Computed values

Crystal	Symmetry	System	Theory	Calculated band gap [eV]	expt.
Mg-Ni-Pd-Ag compound MgNi2Pd2Ag4	#71	-	LDA (VWN)	0.00	-
Li2TlAsS4	#121	(100) face, t_film = 9.9 Å	HSE12+SOC	3.07	-
wurtzite aluminum phosphide	#186	(11-20) face, t_film = 7.7 Å	HSE06@PBE	2.73	bulk AlP (zincblende, F-43m): band gap = 2.45 eV (298 K, indirect)
ZrTeS4	#10	two-dimensional (2D) nanosheet, 4-layer	HSE06+D3	1.61	-